1. Pb5SSe2Te2 (R3m, rhombohedral), +2.4% equibiaxial strain in (0001), other strain components zero: LAK reciprocal of the direction-averaged inverse hole effective mass 0.158 mₑ
2. In4Se3S, free-standing 2D crystal: GGA-PBE reciprocal of the direction-averaged inverse hole effective mass 4.296 mₑ
3. W2TeSe3, free-standing 2D crystal: GGA-PBEsol reciprocal of the direction-averaged inverse hole effective mass 0.474 mₑ
4. MgSbSe3 (R-3): PBE+D3 reciprocal of the direction-averaged inverse hole effective mass 0.823 mₑ
5. ZnSiN2 (R3m, rhombohedral): DFT-LDA reciprocal of the direction-averaged inverse hole effective mass 0.644 mₑ
6. GaAl3P3As (Cm, monoclinic), (001) plane strained biaxially by +1%: GLLB-SC reciprocal of the direction-averaged inverse hole effective mass 0.316 mₑ
7. GeSiN2O (Cm, monoclinic), [100] axis strained uniaxially by -1%: PBE+D3 (remark: doubtful) reciprocal of the direction-averaged inverse hole effective mass 2.874 mₑ
8. W3MoSe8 (Pmm2, orthorhombic), [010] axis strained uniaxially by +3.6%: GFN1-xTB (tight binding) (remark: doubtful) reciprocal of the direction-averaged inverse hole effective mass 1.072 mₑ
9. AgCu5I6 (Pm, monoclinic), [010] axis strained uniaxially by -0.75%: PBE+D3+SOC reciprocal of the direction-averaged inverse hole effective mass 0.407 mₑ
10. BeHgZn2Te4 (C2, monoclinic), (001) plane strained biaxially by +2.4%: GGA-PBEsol reciprocal of the direction-averaged inverse hole effective mass 0.157 mₑ, strain energy Es 9.086 meV per atom, ⟨σ∥⟩ (tension positive) 2.176 GPa
11. YAl3O6 (R3): TPSS (remark: doubtful) reciprocal of the direction-averaged inverse hole effective mass 1.051 mₑ
12. PbHf2SiO8 (Pm, monoclinic): GGA-PBEsol reciprocal of the direction-averaged inverse hole effective mass 2.008 mₑ
13. ZnSiO3 (Ibam, orthorhombic), [010] axis strained uniaxially by -1%: DFT-LDA reciprocal of the direction-averaged inverse hole effective mass 1.628 mₑ
14. LaScSi2O7 (C2, monoclinic): revTPSS (remark: doubtful) reciprocal of the direction-averaged inverse hole effective mass 1.956 mₑ
15. Cd4Zn2SSe5 (P3m1, trigonal): LAK reciprocal of the direction-averaged inverse hole effective mass 0.426 mₑ
16. ScN (P63/mmc, hexagonal), +1.5% equibiaxial strain in (0001), other strain components zero: GGA-PBE reciprocal of the direction-averaged inverse hole effective mass 0.349 mₑ, strain energy Es 6.491 meV per atom, ⟨σ∥⟩ (tension positive) 5.130 GPa
17. CaZnAsI (Pmm2, orthorhombic): PBE+D3(BJ) (remark: doubtful) reciprocal of the direction-averaged inverse hole effective mass 1.746 mₑ
18. α-quartz SiO2 (P3221, trigonal), +3.6% equibiaxial strain in (0001), other strain components zero: GGA-PBEsol (remark: doubtful) reciprocal of the direction-averaged inverse hole effective mass 2.847 mₑ
19. half-Heusler HfPtGe (F-43m): GGA-PBE reciprocal of the direction-averaged inverse hole effective mass 0.295 mₑ, Hill-averaged shear modulus GH 60.98 GPa, E_VRH 161.2 GPa, elastic stiffness coefficient c11 207.7 GPa, elastic stiffness coefficient c12 122.5 GPa
20. SnSiC2 (P3m1, trigonal), +2.4% equibiaxial strain in (0001), other strain components zero: GGA-PBE reciprocal of the direction-averaged inverse hole effective mass 0.417 mₑ, strain energy Es 17.13 meV per atom, ⟨σ∥⟩ (tension positive) 8.506 GPa
21. wurtzite AlN (P63mc): DFT-LDA reciprocal of the direction-averaged inverse hole effective mass 0.702 mₑ
22. KNaPt4Se3S3 (Cm, monoclinic): GGA-PBE (remark: doubtful) reciprocal of the direction-averaged inverse hole effective mass 1.284 mₑ
23. Mg2ZnO3 (C2/m, monoclinic), (001) plane strained biaxially by -3%: PBE+D3(BJ) (remark: doubtful) reciprocal of the direction-averaged inverse hole effective mass 1.459 mₑ
24. LiAgCO3 (Cc): revPBE (remark: doubtful) reciprocal of the direction-averaged inverse hole effective mass 2.314 mₑ
25. Mg2CdZn5O8 (Cm, monoclinic), (001) plane strained biaxially by +0.5%: GGA-PBEsol reciprocal of the direction-averaged inverse hole effective mass 0.665 mₑ, strain energy Es 0.251 meV per atom, ⟨σ∥⟩ (tension positive) 0.769 GPa
26. GaScAl2O6 (Imm2, orthorhombic): GGA-PBEsol (remark: doubtful) reciprocal of the direction-averaged inverse hole effective mass 1.350 mₑ
27. La2MnSnO6 (C2/m, monoclinic): AM05 (remark: doubtful) reciprocal of the direction-averaged inverse hole effective mass 1.168 mₑ
28. Lu2CH2 (I-4m2, tetragonal): r²SCAN reciprocal of the direction-averaged inverse hole effective mass 0.522 mₑ
29. Zn2Sn2P3As (C2, monoclinic), (010) plane strained biaxially by +1%: PBEsol+U reciprocal of the direction-averaged inverse hole effective mass 0.154 mₑ
30. Ba2LaTaO6 (C2/m, monoclinic): GGA-PBE (remark: doubtful) reciprocal of the direction-averaged inverse hole effective mass 1.968 mₑ
31. LaYO3 (P3m1): DFT-LDA (remark: doubtful) reciprocal of the direction-averaged inverse hole effective mass 1.132 mₑ
32. Zn2CdGa2GeO8 (Cm, monoclinic), [010] axis strained uniaxially by -1%: WC (remark: doubtful) reciprocal of the direction-averaged inverse hole effective mass 2.279 mₑ